Computed values

Formula, Symmetry, Case, Theory, Remark, Substitutional energy [eV]
KInTe2, I4/mcm, "Cd substituting for In, 1 in 8", PET-OMat-S (machine-learned potential), -, 0.4
Al3P2As, P1, "Ge_{As} defect (site 1 of 2), 1-in-4 replacement", SevenNet-0 (machine-learned potential), -, 1.1
Cd2SeTe, R3m, "I substituting for Te, under -1.2% of biaxial strain in the (0001) plane ({111} on the underlying cubic axes), 1 in 7", PBE, -, 0.4
PtAuZn2Ge2, R3m, "Ga_{Ge} defect (next to 1 Au, 3 Pt and 6 Zn), 1-in-8 replacement", PET-OMat-S (machine-learned potential), -, -0.3
HgZnS2, Cm, "Se_{S} defect (site 3 of 6), 1-in-18 replacement", MACE-MPA-0+D3(BJ) (machine-learned potential), -, 0.1
Bi2Sb4Te9, P1, "Br_{Te} defect (site 3 of 9), 1-in-18 replacement", PBE+D3(BJ), -, -0.4
Ge5SiN8, Pm, "Ga_{Ge} defect (site 1 of 5), 1-in-10 replacement", LDA, doubtful: it includes the strain energy of another functional's geometry, 0.6
InGaAlN3, Cm, "Ge_{In} defect (site 2 of 2), 1-in-6 replacement", MACE-MPA-0+D3(BJ) (machine-learned potential), -, -1.0
K2NaCl3, P-3m1, "Cs substituting for K, 1 in 8", r2SCAN, doubtful: it includes the strain energy of another functional's geometry, 0.3
RuCu2Al6, P-3m1, "Pd_{Ru} defect, 1-in-4 replacement", WC, doubtful: it includes the strain energy of another functional's geometry, -1.2
2H-SnS2, P-3m1, "Al_{Sn} defect, -1.6% (0001) epitaxial strain, dopant fraction 1/18", MACE-MPA-0+D3(BJ) (machine-learned potential), -, -1.1
ScTaMo4, F-43m, "Hf substituting for Sc, 1 in 4", PBE, -, -0.4
SiO2, P6_322, "F_{O} defect (site 2 of 2), 1-in-24 replacement", r2SCAN, -, 4.3
AlSe, P-6m2, "P_{Se} defect (site 2 of 2), 1-in-16 replacement", LDA, -, 1.6
SrCuSb, P63/mmc, "Ge substituting for Sb, 1 in 8", LAK, doubtful: it includes the strain energy of another functional's geometry, 1.0
GaIn3O6, R3, "Si substituting for In (site 2 of 3), 1 in 12", PBEsol, -, -1.8
Ga3AlP2As2, P1, "Zn_{Al} defect, 1-in-4 replacement", MACE-MPA-0+D3(BJ) (machine-learned potential), -, 0.7
c-Hf3N4, -, "C_{N} defect, 1-in-16 replacement", SevenNet-l3i5 (machine-learned potential), -, 2.9
AuAg5, P-3m1, "Cd substituting for Ag (site 2 of 3), 1 in 20", PET-OMat-S (machine-learned potential), -, -0.3
Ag5Zn8, I-43m, "Al substituting for Zn (12-fold site), 1 in 16", PET-MAD-S 1.6 (machine-learned potential), -, 0.1
skutterudite CeOs4P12, -, "As_{P} defect, 1-in-24 replacement", LDA, -, 0.6
Ba3ZrSn2O9, P4/mmm, "N_{O} defect (site 1 of 4), 1-in-18 replacement", BLYP, doubtful: it includes the strain energy of another functional's geometry, 4.7
Ge3Si, P-6m2, "P_{Ge} defect (site 1 of 3), 1-in-24 replacement", AM05, -, 0.3
AlB2-type YB2, P6/mmm, "La_{Y} defect, 1-in-8 replacement", PBE, -, 1.6
TiSnS4, P-3m1, "Bi_{S} defect (next to 3 Ti), -1.2% (0001) epitaxial strain, dopant fraction 1/16", PBE+D3(BJ), -, 2.1
VCo4Ni3Si4, Pm, "Al substituting for Ni (site 2 of 3), 1 in 6", MACE-MPA-0 (machine-learned potential), -, 0.5
Si4Ge3C, R3m, "Co substituting for Si (site 2 of 2), under +3% of biaxial strain in the (111) plane, 1 in 16", PBE, doubtful: it includes the strain energy of another functional's geometry, 0.5
rock salt LaP, -, "Ca_{La} defect, 1-in-16 replacement", PET-MAD-S 1.6 (machine-learned potential), -, 1.3
Hf3CN2, P2/m, "O substituting for N (site 2 of 3), 1 in 8", PBEsol, -, -1.1
MgSiTe3, R3m, "Al_{Si} defect, 1-in-7 replacement", LDA, doubtful: it includes the strain energy of another functional's geometry, -1.1
CoNiF4, Cmmm, "Fe_{Co} defect, 1-in-4 replacement", LDA, doubtful: it includes the strain energy of another functional's geometry, -0.9
Co4NiSi10, P-1, "Ir_{Co} defect (site 2 of 2), 1-in-8 replacement", PBEsol, doubtful: it includes the strain energy of another functional's geometry, 0.3